Task: estimate the r²SCAN result for rhombohedral RhAuS2 [R-3m, No. 166].
Answer: avg. Bader vol. (Au) 25.9 Å3, avg. Bader vol. (Rh) 13.9 Å3 and avg. Bader vol. (S) 18.1 Å3

Q: What does r²SCAN give for tetragonal In8MgSr2 [P4/mmm, No. 123]?
A: The avg. Bader vol. (Sr) is 19.4 Å3, the avg. Bader vol. (Mg) is 7.1 Å3 and the avg. Bader vol. (In) is 32.5 Å3.

Task: estimate the r²SCAN result for tetragonal ZnPtZr4 [I422, No. 97].
Answer: avg. Bader vol. (Zr) 19.1 Å3, avg. Bader vol. (Pt) 25.7 Å3 and avg. Bader vol. (Zn) 18.7 Å3

Task: estimate the r²SCAN result for rhombohedral Zn2Li3 [R-3m, No. 166].
Answer: avg. Bader vol. (Li) 3.9 Å3 and avg. Bader vol. (Zn) 31.6 Å3

Q: What does r²SCAN give for monoclinic OsLaSr2O6 [P21/c, No. 14]?
A: The avg. Bader vol. (Sr) is 16.9 Å3, the avg. Bader vol. (La) is 18.0 Å3, the avg. Bader vol. (Os) is 10.8 Å3 and the avg. Bader vol. (O) is 14.2 Å3.

Q: What does r2SCAN+rVV10 give for rhombohedral Ba2NBr [R-3m, No. 166]?
A: The avg. Bader vol. (Ba) is 27.6 Å3, the avg. Bader vol. (N) is 21.7 Å3 and the avg. Bader vol. (Br) is 38.1 Å3.

Task: estimate the r2SCAN+rVV10 result for monoclinic PtBaCl6 [C2/c, No. 15].
Answer: avg. Bader vol. (Ba) 25.4 Å3, avg. Bader vol. (Pt) 14.2 Å3 and avg. Bader vol. (Cl) 28.5 Å3

Q: What does r²SCAN give for orthorhombic NiSi2P3 [Imm2, No. 44]?
A: The avg. Bader vol. (Ni) is 13.6 Å3, the avg. Bader vol. (Si) is 9.0 Å3 and the avg. Bader vol. (P) is 23.7 Å3.

Task: estimate the r2SCAN+rVV10 result for orthorhombic P [Pmna, No. 53].
Answer: avg. Bader vol. (P) 20.9 Å3

Task: estimate the r2SCAN+U result for monoclinic Np4Sc4O11 [Pm, No. 6].
Answer: avg. Bader vol. (Sc) 9.2 Å3, avg. Bader vol. (Np) 19.5 Å3 and avg. Bader vol. (O) 12.9 Å3

Q: What does r²SCAN give for orthorhombic Cu3Te2Se [Imm2, No. 44]?
A: The avg. Bader vol. (Cu) is 15.5 Å3, the avg. Bader vol. (Te) is 32.7 Å3 and the avg. Bader vol. (Se) is 26.9 Å3.

Q: What does r²SCAN give for Bi2Ga2Al2O9 [Pbam]?
A: The avg. Bader vol. (Bi) is 20.2 Å3, the avg. Bader vol. (Ga) is 6.8 Å3, the avg. Bader vol. (Al) is 3.6 Å3 and the avg. Bader vol. (O) is 14.2 Å3.

Task: estimate the r²SCAN result for tetragonal Pt3TiCa2Si4 [P-4m2, No. 115].
Answer: avg. Bader vol. (Ca) 13.0 Å3, avg. Bader vol. (Ti) 11.1 Å3, avg. Bader vol. (Pt) 26.4 Å3 and avg. Bader vol. (Si) 15.3 Å3

Task: estimate the r²SCAN result for rhombohedral Al9Ca2Ba [R-3m, No. 166].
Answer: avg. Bader vol. (Ba) 25.5 Å3, avg. Bader vol. (Ca) 14.8 Å3 and avg. Bader vol. (Al) 22.3 Å3

Task: estimate the r²SCAN result for Pr5Sn3 [I4/mcm].
Answer: avg. Bader vol. (Pr) 26.4 Å3 and avg. Bader vol. (Sn) 41.1 Å3

Task: estimate the r²SCAN result for orthorhombic Cu2ScY3 [Pmc21, No. 26].
Answer: avg. Bader vol. (Y) 21.1 Å3, avg. Bader vol. (Sc) 17.5 Å3 and avg. Bader vol. (Cu) 32.4 Å3

Q: What does r²SCAN give for monoclinic ZrHf2Ca3P6 [C2/m, No. 12]?
A: The avg. Bader vol. (Ca) is 13.2 Å3, the avg. Bader vol. (Hf) is 13.4 Å3, the avg. Bader vol. (Zr) is 13.6 Å3 and the avg. Bader vol. (P) is 28.8 Å3.

Q: What does r²SCAN give for LaSc2O2N [P-3m1]?
A: The avg. Bader vol. (La) is 20.4 Å3, the avg. Bader vol. (Sc) is 8.9 Å3, the avg. Bader vol. (O) is 12.4 Å3 and the avg. Bader vol. (N) is 14.4 Å3.

Task: estimate the r²SCAN result for B2 MgPr.
Answer: avg. Bader vol. (Pr) 31.5 Å3 and avg. Bader vol. (Mg) 28.9 Å3

Q: What does r²SCAN give for rhombohedral Bi2Au9Sr [R-3m, No. 166]?
A: The avg. Bader vol. (Sr) is 18.8 Å3, the avg. Bader vol. (Au) is 20.9 Å3 and the avg. Bader vol. (Bi) is 25.3 Å3.

Task: estimate the r2SCAN+U result for Cs3Pu(PO4)2 [C2/m].
Answer: avg. Bader vol. (Cs) 33.2 Å3, avg. Bader vol. (Pu) 18.8 Å3, avg. Bader vol. (P) 2.8 Å3 and avg. Bader vol. (O) 16.9 Å3

Task: estimate the r²SCAN result for monoclinic Sn5GaNi3 [C2/m, No. 12].
Answer: avg. Bader vol. (Ni) 15.3 Å3, avg. Bader vol. (Ga) 19.6 Å3 and avg. Bader vol. (Sn) 24.7 Å3

Q: What does r²SCAN give for tetragonal Mo4Zr3 [I4/mmm, No. 139]?
A: The avg. Bader vol. (Zr) is 17.2 Å3 and the avg. Bader vol. (Mo) is 19.3 Å3.

Task: estimate the r²SCAN result for tetragonal GaPt2ScCa [I-4m2, No. 119].
Answer: avg. Bader vol. (Ca) 14.0 Å3, avg. Bader vol. (Sc) 10.9 Å3, avg. Bader vol. (Pt) 29.5 Å3 and avg. Bader vol. (Ga) 17.3 Å3

Q: What does r²SCAN give for orthorhombic Sn3Zn2Ba3 [Cmcm, No. 63]?
A: The avg. Bader vol. (Ba) is 31.1 Å3, the avg. Bader vol. (Zn) is 25.1 Å3 and the avg. Bader vol. (Sn) is 42.0 Å3.

Task: estimate the r2SCAN+rVV10 result for triclinic K2Sb2TeSe3 [P1, No. 1].
Answer: avg. Bader vol. (K) 22.1 Å3, avg. Bader vol. (Sb) 30.1 Å3, avg. Bader vol. (Te) 47.8 Å3 and avg. Bader vol. (Se) 40.0 Å3

Q: What does r²SCAN give for rhombohedral Rh9Y4Ge5 [R-3m, No. 166]?
A: The avg. Bader vol. (Y) is 15.2 Å3, the avg. Bader vol. (Rh) is 19.1 Å3 and the avg. Bader vol. (Ge) is 14.6 Å3.

Task: estimate the r2SCAN+rVV10 result for monoclinic SnSc2Po4 [C2/m, No. 12].
Answer: avg. Bader vol. (Sc) 12.7 Å3, avg. Bader vol. (Sn) 27.2 Å3 and avg. Bader vol. (Po) 46.2 Å3

Task: estimate the r²SCAN result for orthorhombic PuPaMg2O8 [Cmmm, No. 65].
Answer: avg. Bader vol. (Mg) 5.0 Å3, avg. Bader vol. (Pa) 15.9 Å3, avg. Bader vol. (Pu) 13.0 Å3 and avg. Bader vol. (O) 14.1 Å3

Task: estimate the r²SCAN result for tetragonal Al2Ni5Ge [I4/mmm, No. 139].
Answer: avg. Bader vol. (Ni) 13.5 Å3, avg. Bader vol. (Al) 5.3 Å3 and avg. Bader vol. (Ge) 13.1 Å3

Task: estimate the r²SCAN result for cubic Al4CaSr [F-43m, No. 216].
Answer: avg. Bader vol. (Sr) 19.2 Å3, avg. Bader vol. (Ca) 15.0 Å3 and avg. Bader vol. (Al) 25.0 Å3

Task: estimate the r²SCAN result for orthorhombic Ga6Ni6Sc [Immm, No. 71].
Answer: avg. Bader vol. (Sc) 10.9 Å3, avg. Bader vol. (Ni) 12.5 Å3 and avg. Bader vol. (Ga) 14.0 Å3